Q: What does PBEsol on HSE06 geometries give for an O self-interstitial in cubic Y2O3 (charge -1, spin 1/2, about C1 symmetry, nucleus: Y with 6 O at 2.24 to 2.32 Å, 3.96 Å from the atom with the most spin) (remark: this charge is never the stable one; the isotropic part lacks core polarization)?
A: The isotropic hyperfine constant a of yttrium-89 is -0.46 MHz and the Y-89 axial HFCC b (A∥ = a_iso + 2b) is -0.93 MHz.